Calculated properties

In experiments on unstrained TiO2 (rutile, P42/mnm), the band gap is 3.02 eV (direct). rutile titanium dioxide (P4₂/mnm) (ε_[001] = -1%, uniaxial) was studied in hybrid DFT (HSE06), where its computed band gap equals 3.3 eV.

Within DFT (r2SCAN), ZrSiC₂ (P3m1) is found to have a computed band gap of 1.4 eV.

TaNaSO₂ (P4/mmm) was studied in DFT (PBE), where its computed band gap equals 1.5 eV.

GaTlSeTe (Fmmm) (+2% strain along [100], no Poisson relaxation) was studied in DFT (PBE), where its computed band gap equals 0.5 eV.

Within DFT (r2SCAN), La2FeAlO6 (Fm-3m) (at 2.5 GPa) is found to have a computed band gap of 1.4 eV.

Ba2SrTi3O9 (P4mm) was studied in HSEsol, where its computed band gap equals 3.2 eV.

hexagonal Li3P (P63/mmc) (-0.5% biaxial strain in the (11-20) plane) was studied in hybrid DFT (HSE06), where its computed band gap equals 1.4 eV.

Within revTPSS, NbHfCSi (R3m) is found to have a computed band gap of 0.0 eV.

MgAl2O4 (Imma) (on the lattice of MgGa2O4) was studied in DFT (PBEsol), where its computed band gap equals 3.9 eV.

Within r²SCAN+rVV10, GeSSe (P3m1) (fixed SnSSe cell) is found to have a computed band gap of 0.4 eV.

SnCdTe2 (R3m) (+3% shear strain between [1-100] and [11-20]) was studied in HSE06@PBE (remark: doubtful: the step to a band edge, which was taken from another method's bands, may not hold here), where its computed band gap equals 0.3 eV.

Within DFT (PBE), a sheet of GaSbSeTe2 is found to have a computed band gap of 0.2 eV.

Within DFT (PBE), Cu2InAlO4 (P2/m) (-1.6% biaxial strain in the (001) plane) is found to have a computed band gap of 1.0 eV.

A sheet of GaSBr was studied in DFT (PBEsol), where its computed band gap equals 1.4 eV.

antifluorite lithium telluride (Fm3̄m) (ε_[001] = -3%, uniaxial) was studied in GW (G0W0@PBE), where its computed band gap equals 3.6 eV.

Within DFT (LDA), SnPtS4 (P-3m1) is found to have a computed band gap of 0.4 eV.

Within DFT (LDA), Cd6SSe5 (P3m1) (+1.12% shear strain between [0001] and [11-20]) (remark: doubtful: the result may have an error that comes from the set-up or the analysis) is found to have a computed band gap of 0.3 eV.

Sn₃GeO₄ (Cm) was studied in rev-vdW-DF2, where its computed band gap equals 1.4 eV.

Within DFT (LDA), MnLaYO4 (I4mm) (on the lattice of MgLaYO4) is found to have a computed band gap of 0.0 eV.

In the lab, InMo3Te3 (P63/m) shows a band gap of 0 eV (a metal, no gap). Within DFT (PBEsol), InMo₃Te₃ (P6₃/m) is found to have a computed band gap of 0.0 eV.

A sheet of CrSiTe3 was studied in DFT (LDA), where its computed band gap equals 0.6 eV.

Nb4ZrCN4 (R3m) (at 7.5 GPa) was studied in rev-vdW-DF2, where its computed band gap equals 0.0 eV.

SnGe₂Se₃ (P3̄m1) ((0001) in-plane biaxial strain of +3%) was studied in DFT (PBEsol), where its computed band gap equals 0.0 eV.

Mn₂Na₂PAs (P4mm) (opposite spins on successive (001) layers) was studied in revPBE, where its computed band gap equals 0.0 eV.